According to RPBE on rescaled r2SCAN geometries, cleavage through a sheet of F on Si sites in the (001) plane of MoSi2 (space group I4/mmm) (C11b structure, 2.44 F per nm² or 1 per 4 primitive cells of the plane, neutral cell, cut between atomic planes 1.33 Å apart, with Si outermost on both sides) (remark: not checked against measurements) has a change in the work of rigid separation from the pure host value, per fluorine atom of -2.31 eV, a maximum traction under rigid separation (estimated at the r2SCAN peak-traction opening) of 27.2 GPa and a relative change in maximum cleavage stress with respect to the pristine crystal, estimated at the separation where the r²SCAN traction peaks of -15.6 %.